Q: What does GGA-PBE give for the (11-20) surface of ordered GaAs0.8Sb0.2 in R3m, no. 160 (8.3 Å film)?
A: The mean nearest-neighbour distance is 2.495 Å, the film thickness t from the outermost nuclear positions is 7.361 Å and the minimum interatomic distance is 2.457 Å.

Task: estimate the SevenNet-0+D3(BJ) (machine-learned potential) result for ordered Li4Si0.5Ge0.5O4 in Amm2, no. 38.
Answer: θD from the mean sound velocity 650.2 K

Q: What does GGA-PBEsol give for the (10-10) surface of ZrN in P63/mmc, no. 194 (11.0 Å film)?
A: The surface formation energy is 2.38 J/m2.

Task: estimate the GGA-PBEsol result for the point defect Zr_Ti (site 3 of 3) in Ti3Ta5C4 in P3m1, no. 156 (16.7% Zr).
Answer: cell parameter a 3.061 Å, c 19.71 Å, ⟨dNN⟩ (dopant site, 6-fold coordination) 2.300 Å and ΔV_atom/V_atom 1.851 %

Task: estimate the PET-OMAD-S (machine-learned potential) result for the (100) surface of PtPdSi in I-4m2, no. 119 (4.0 Å film) (remark: doubtful).
Answer: surface formation energy 1.60 J/m2

Task: estimate the HSE06 result for Al3NP2 in P3m1, no. 156.
Answer: computed bandgap energy 0.84 eV

Task: estimate the LDA result for ordered Ba0.5Sr0.5TeO3 in Pm, no. 6.
Answer: conduction-band effective mass 1.49 m_0

Task: estimate the optB88-vdW result for TiSSe in P3m1, no. 156.
Answer: density of states within about 0.4 eV of the Fermi energy 0.263 states/eV per atom

Task: estimate the r²SCANh result for the point defect Va_Rb (q = 0) (site 1 of 2) in Rb4AgFeF8 in C2/m, no. 12 (28-atom cell) (remark: not the ground state; doubtful: the moment doesn't fit the electron count, so bands are partly filled on this k-mesh).
Answer: computed maximum gap around the Fermi energy 0.746 eV, computed energy of the lowest unoccupied state relative to the highest occupied state 0.000 eV, total spin moment per cell 10 μ_B and largest local magnetic moment (spin contribution) 4.035 μ_B

Q: What does GGA-PBE give for HfZrTiWSi8 in P2, no. 3?
A: The average distance from Hf to its 14 nearest neighbors is 2.896 Å and the average distance from Zr to its 14 nearest neighbors is 2.902 Å.

Task: estimate the GGA-PBE result for N substituting for O (site 3 of 4) in Ca3ZnCu2O6 in P2/m (16.7% N).
Answer: cell parameter a 5.623 Å, lattice parameter b 3.504 Å, c 8.157 Å, ⟨dNN⟩ (dopant site, 2-fold coordination) 1.752 Å and ΔV_atom/V_atom 9.569 %

Q: What does GGA-PBE give for the (110) surface of LaSO in Cmce, no. 64 (8.0 Å film)?
A: The ionisation energy is 3.61 eV.

Task: estimate the rev-vdW-DF2 result for the point defect Mo_S (q = 0) (site 3 of 4) in ordered W0.25Mo0.75S2 in Pmm2, no. 25 (24-atom cell, from the pure elements).
Answer: ΔEf 5.30 eV

Q: What does GGA-PBE give for the (110) surface of AuCd-type MoIr (10.6 Å film)?
A: The E_vac − EF is 4.47 eV.

Task: estimate the PBE+D3 result for a 2D form of InTe in P63/mmc, no. 194 (3 layers).
Answer: conduction band minimum below the vacuum level 4.09 eV

Task: estimate the r²SCAN+rVV10 result for a 2D form of VSnS4 in C2/m, no. 12 (1 layer).
Answer: computed bandgap energy 0.00 eV

Q: What does PET-OMat-S+D3(BJ) (machine-learned potential) give for PbTiCl3I3 in P3, no. 143?
A: The bulk modulus B0 is 8 GPa.

Q: What does PBE+D3(BJ) give for a sheet of Sn2GeS2Se4 (remark: doubtful)?
A: The ionisation energy is 5.71 eV.

Task: estimate the r²SCAN+rVV10 result for a (001) film of PbS (about 12 Å thick, with Sn for the outermost Pb).
Answer: conduction band minimum below the vacuum level 3.50 eV

Task: estimate the GGA-PBE result for LaFe2Si2 in I4/mmm, no. 139.
Answer: V/N 16.3 A^3/atom

Task: estimate the GGA-PBE result for ordered InP0.8As0.2 in I-4m2, no. 119.
Answer: VRH shear modulus G 29.94 GPa, modulus of elasticity (Hill average) 76.43 GPa, elastic constant C11 103.4 GPa, elastic constant C12 23.73 GPa and elastic constant C13 43.84 GPa

Task: estimate the GGA-PBE result for the point defect N_O (site 1 of 5) in Mg2B2O5 in P-1, no. 2 (5% N).
Answer: cell parameter a 3.174 Å, lattice parameter b 6.232 Å, c 9.281 Å, mean distance between the dopant and the closest atom 1.411 Å and ΔV_atom/V_atom 0.797 %

Q: What does PBE+D3(BJ) give for the (11-20) surface of ordered In0.25Ga0.5Al0.25Sb in R3m, no. 160 (11.0 Å film)?
A: The conduction band minimum below the vacuum level is 4.00 eV.

Q: What does GGA-PBEsol give for the point defect S_P in ordered In0.5Ga0.5P0.5As0.5 in Pmm2, no. 25 (1 in 8)?
A: The cell parameter a is 4.096 Å, the lattice parameter b is 4.079 Å, the c is 5.789 Å, the ⟨dNN⟩ (dopant site, 4-fold coordination) is 2.556 Å and the ΔV_atom/V_atom is 1.037 %.